Calculated properties

formula, symmetry, system, method, E_vac − E_VBM [eV]
Ba5Si8O21, C2/c, (100) surface, DFT (r2SCAN), 5.75
CaGa2S4 (calcium thiogallate), Cccm, (011) surface plane, DFT (r2SCAN), 6.78